ferruccite (NaBF4) (Cmcm), (0 0 1) surface plane, thickness t = 10.3 Å by PBE => electron affinity (EA) 1.3 eV
ZrSnSSe3, 2D sheet by LDA => E_f -0.8 eV/atom
WMo3Te8 (P-6m2) by rev-vdW-DF2 => a-axis lattice constant 3.534 Å, unit-cell parameter c 28.16 Å
Ga2AsSb (P3m1), silicon substituting for antimony, 1 out of 9 by SevenNet-0+D3(BJ) (machine-learned potential) => ΔE_sub 0.4 eV
AuCuSn2 (P-6m2), lead substituting for tin (next to 6 Au), 1 out of 16 by r2SCAN (remark: doubtful) => mean density of states in a window of roughly ±0.4 eV centred on EF 0.300 states/eV per atom
NbWO4 (I-4m2), (100) surface, 4.0 Å film by RPBE (remark: doubtful: it includes the strain energy of another functional's geometry) => specific surface energy 0.8 J/m2
Ti8C2SeS (C222) by PBE => atomic volume 16 Å³/atom
Mo2Se3Te (P3m1), neutral native tellurium interstitial, 24-atom supercell, referenced to the pure elements by LDA (remark: doubtful: it includes the strain energy of another functional's geometry) => formation enthalpy 4.1 eV
Hg2SSe (P3m1) by SevenNet-l3i5 (machine-learned potential) => E_f -0.2 eV/atom
GeSiN2O (P21), (100) surface, 14.5 Å film by PBE0@PBE => calculated direct gap Eg,dir 5.243 eV
CaAlAs (P3m1) by PBEsol => bulk elastic modulus 49 GPa
(11-20)-oriented alpha-GeTe surface, thickness t = 10.4 Å by HSE06@PBE => calculated band gap 1.0 eV [measured: bulk GeTe (R3m): optical gap 0.5 eV]